DFT results

Within r2SCAN+rVV10, an inhibitor layer of (dimethylamino)dimethyl(3,3,3-trifluoropropyl)silane (bound by SiMe2(C2H4CF3)(NMe2) → SiC6H13NF3* + CH3*) on bare W(110) (1.48 nm² cell, 0.7 molecules per nm²) (remark: this form may be reached only by further steps) is found to have an average silicon–tungsten distance for the bonds that attach the adsorbate to the surface of 2.70 Å, an average nitrogen–tungsten distance for the bonds that attach the adsorbate to the surface of 2.27 Å, a mean fragment charge (Bader) for the largest adsorbed piece of a molecule of -0.38 e and a difference in cell dipole moment, inhibited minus uninhibited surface (positive if its positive end points outward) of 0.75 e Å.
Within r2SCAN+rVV10, a full inhibitor layer of (dimethylamino)trimethylsilane (bound by SiMe3(NMe2) → SiC4H12N* + CH3*) on clean WC(0001) (W-terminated) (in-plane cell area 0.88 nm², areal density of 1.1 molecules/nm²) (remark: another form of the layer is likelier; sensitive to the site; this form may be reached only by further steps) is found to have an average silicon–tungsten distance for the bonds that attach the adsorbate to the surface of 2.68 Å, an average nitrogen–tungsten distance for the bonds that attach the adsorbate to the surface of 2.33 Å, a mean fragment charge (Bader) for the largest adsorbed piece of a molecule of -0.44 e and a difference in cell dipole moment, inhibited minus uninhibited surface (positive if its positive end points outward) of 0.86 e Å.